{"compound": "monoclinic bismuth iron oxide Bi3FeO7", "space_group": "P2_1, #4", "system": "(10-2) surface plane", "method": "r²SCAN+U+rVV10", "surface energy [J/m²]": 0.65}
{"compound": "tetragonal CsBaTa2O6F", "space_group": "P4/mmm, #123", "method": "HSE06", "calculated band gap [eV]": 4.17}
{"compound": "orthorhombic Sc-Ag-Al compound ScAgAl3", "space_group": "Cmmm, #65", "system": "(151) surface plane", "method": "r2SCAN", "surface energy [J/m²]": 0.93}
{"compound": "tetragonal lanthanum nickel oxide La4Ni2O9", "space_group": "P4_2/nnm, #134", "method": "r2SCAN", "largest atomic moment [μB]": 0.85, "magnetisation [T]": 0.00, "lead of parallel spins over the best other order [meV per magnetic atom]": -2}
{"compound": "monoclinic TlZnB5O10", "space_group": "P2_1/c, #14", "method": "r2SCAN", "bulk modulus [GPa]": 118}
{"compound": "GeSbTe3", "space_group": "R3m", "method": "r²SCAN+rVV10", "bulk modulus [GPa]": 33}
{"compound": "Pb3Te4", "space_group": "R-3m", "system": "(01-15) surface", "method": "r²SCAN+rVV10", "work function [eV]": 4.51}
{"compound": "orthorhombic Mg-Nb-Rh-Ga compound Mg4NbRh4Ga", "space_group": "Cmmm, #65", "method": "r2SCAN", "shear modulus [GPa]": 57, "Young's modulus [GPa]": 143}